{"formula": "Sn", "sg": "P6₃/mmc", "lab value": "Sn (tetragonal, I41/amd): bulk modulus = 55.4 GPa (298 K)", "xc": "DFT-PBE", "bulk modulus [GPa]": 35}
{"formula": "Ge3SiO8", "sg": "R-3", "xc": "DFT-PBEsol", "mean electron mass [electron masses]": 0.21}
{"formula": "Sc₃TiAl₂O₉ (scandium titanium aluminum oxide)", "sg": "P4/mmm", "xc": "vdW-DF-C09", "energy of formation [eV per atom]": -3.16}
{"formula": "B₆Sb", "sg": "R-3m", "xc": "MACE-MPA-0 (machine-learned potential)", "remark": "without LO-TO splitting", "top optical phonon [cm⁻¹]": 869}
{"formula": "WTa₃O₈ (tungsten tantalum oxide)", "sg": "Cmmm", "xc": "DFT (r2SCAN)", "density of states within about 0.4 eV of the Fermi level [states/eV per atom]": 0.415}
{"formula": "MgZnO2", "sg": "I41/amd", "case": "+0.5% uniaxial strain along [100]", "xc": "DFT-PBEsol", "lowest optical phonon at the zone centre (negative if imaginary) [cm⁻¹]": 155.5, "mean electronic relative permittivity": 4.194, "long-wavelength refractive index (mean over directions)": 2.048}
{"formula": "ordered Ta₀.₁₂₅Nb₀.₈₇₅P", "sg": "P2/m", "xc": "DFT-PBE", "remark": "doubtful: it includes the strain energy of another functional's geometry", "energy of formation [eV per atom]": -0.62}
{"formula": "MgCuO₂ (magnesium copper oxide)", "sg": "P-6m2", "xc": "AM05", "net moment [μB per atom]": 0.09}
{"formula": "Ga₂S₃ (gallium sulfide)", "sg": "Imm2", "case": "at 4 GPa", "xc": "DFT (LDA)", "longest distance from S to its first shell of neighbours [Å]": 2.281, "change in volume [%]": -7.354}
{"formula": "ordered Mg₀.₄Zn₀.₆O", "sg": "I-4m2", "case": "-1.5% uniaxial strain along [001]", "xc": "DFT (LDA)", "hole mass (harmonic mean over directions) [m_e]": 0.839}
{"formula": "CuPt-ordered In₀.₅Ga₀.₅Sb", "xc": "DFT-PBE", "remark": "doubtful", "shear modulus (Hill average) [GPa]": 21.80, "Young's modulus (Hill average) [GPa]": 55.28, "Poisson's ratio (Hill average)": 0.268, "Vickers hardness (empirical estimate) [GPa]": 3.291, "longitudinal speed of sound in a polycrystal [km/s]": 3.588, "transverse speed of sound in a polycrystal [km/s]": 2.020}
{"formula": "Li₈GeO₆", "sg": "P6₃cm", "xc": "DFT (r2SCAN)", "shear modulus (Hill average) [GPa]": 56.83, "Young's modulus (Hill average) [GPa]": 138.3, "elastic constant C11 [GPa]": 153.2, "elastic constant C12 [GPa]": 46.72, "elastic constant C13 [GPa]": 46.46}